Computed values

r²SCAN+rVV10 predicts that HgMo2Te4 (R-3m) has a ρ_calc of 8.10 g/cm^3, a decomposition energy (negative if stable) of 15 meV per atom and a cohesive energy of the solid of 3.47 eV/atom.

r2SCAN predicts that tetragonal CsPr₃Ru₆Ir₂Si₆Sb₂ (P4̄m2) has a bulk modulus B_0 of 84 GPa.

r2SCAN gives the (10-11) surface of EuAl3 (P63/mmc) a surface energy of 1.02 J/m².

r²SCANh gives cubic Cs₆W₂O₉ (Fm3̄m) a computed electronic band gap of 2.78 eV.

r2SCAN gives tetragonal ZrW₃Zn (P4mm) a bulk modulus B_0 of 194 GPa.

HSE06 gives monoclinic SrY₄Si₃O₁₃ (P2₁/m) a computed electronic band gap of 5.97 eV.

r2SCAN predicts that rhombohedral SrCa₄Ni₁₈ (R3m) has a V/N of 14.9 Å³ per atom.

r2SCAN gives YVRu2 (Fm-3m) a ρ_calc of 8.80 g/cm^3, a decomposition energy (negative if stable) of 191 meV per atom, a cohesive energy of the solid of 5.50 eV/atom and a N(E_F) of 0.32 per eV per atom.